Calculated properties

When trigonal PdNi [#164] is calculated with DFT-PBE, the lowest zone-centre optic mode frequency (negative when imaginary) is 64.05 cm⁻¹.
We ran rev-vdW-DF2 on orthorhombic LiInHf<sub>2</sub>O<sub>6</sub> [#25] and found that its theoretical energy gap is 2.1 eV.
When dreyerite (BiVO<sub>4</sub>) (+2.4% strain along the [110] axis, no transverse cell relaxation) is calculated with DFT (LDA), the average electron effective mass is 1.21 mₑ.
We ran DFT (LDA) on MnFeCo3Pd3 [Pmmm] and found that its V/N is 12 Å³/atom.
We ran LDA (VWN) on LiHgSn [P63/mmc] (remark: doubtful) and found that its electronic DOS in a window of about ±0.2 eV centered on the Fermi energy is 0.425 states/eV per atom.
When tetragonal MnCoAs [#129] (+1% isotropic strain within the (001) plane) is calculated with MACE-MPA-0 (machine-learned potential), the V/N is 14 Å³/atom.
When monoclinic TaNbO<sub>5</sub> [#12] (uniaxial [010] strain of -2.4%) is calculated with DFT-r2SCAN, the a is 7.744 angstrom, the cell length b is 7.535 angstrom, the lattice constant c is 6.968 angstrom, the calculated density is 6.162 g/cc, the mean nearest-neighbor separation is 1.901 angstrom and the min. Ta–1NN distance is 1.909 angstrom.
When trigonal VSi<sub>4</sub>C<sub>4</sub>Sn [#156] is calculated with PET-OMat-S (machine-learned potential), the E<sub>f</sub> is 0.3 eV atom⁻¹.
We ran DFT-PBEsol on AlBNP [P3m1] (-3% biaxial strain in the (0001) plane, other dimensions held) and found that its total (electronic + ionic) dielectric constant is 10.
We ran DFT (LDA) on orthorhombic TiWSi<sub>4</sub> [#22] and found that its electronic DOS in a window of about ±0.2 eV centered on the Fermi energy is 0.332 states/eV per atom.
When bunsenite (NiO) (+0.8% isotropic strain within the (110) plane) is calculated with DFT-PBEsol (remark: not the ground state), the total magnetic moment per atom is 0.8 μB per atom.
When orthorhombic ordered W<sub>0.5</sub>Mo<sub>0.5</sub> [#67] (+1% isotropic strain within the (100) plane) is calculated with DFT-r2SCAN, the distance from Mo to its farthest first-shell neighbor is 2.753 angstrom and the (100) out-of-plane strain is -0.759 %.
When SrYCo4C4 [F222] (-2% biaxial strain in the (001) plane) is calculated with DFT-PBE, the theoretical energy gap is 0.0 eV.
When trigonal Ge<sub>5</sub>C<sub>7</sub> [#156] is calculated with PBEsol+SOC (remark: doubtful: it includes the strain energy of another functional's geometry), the E<sub>f</sub> is 0.8 eV atom⁻¹.
When cubic NaNbO<sub>3</sub> is calculated with GW (G0W0 from PBE), the theoretical energy gap is 2.7 eV. In experiments on it, the band gap is 3.29 eV (cubic perovskite).
We ran DFT-PBEsol on LiAlCl4 [P-42c] and found that its calculated density is 1.838 g/cc, its mean nearest-neighbor separation is 2.191 angstrom, its a is 5.658 angstrom, its lattice constant c is 9.917 angstrom and its mean distance between the lithium site and the 4 closest atoms is 2.383 angstrom.